Calculated properties

[DFT-PBE] hexagonal close-packed Al, neutral nitrogen in an interstitial position, 36-atom supercell at -2.4% (0001) epitaxial strain: average DOS within approximately ±0.4 eV of the Fermi level = 0.394 states/eV per atom
[DFT-PBEsol] ilmenite NiTiO₃ (#148), (0001) surface plane, 18.1-Å-thick slab: net magnetic moment μ = 0.4 μB/atom
[HSE06@PBE] GdFeO3-type BaZrS₃, (1 0 0) surface plane, 10.6-Å-thick slab: EA = 4.3 eV
[SevenNet-0 (machine-learned potential)] ThCr2Si2-type LaPd₂As₂, (1 0 0) surface plane, 12.7-Å-thick slab: surface energy per unit area = 0.6 J m-2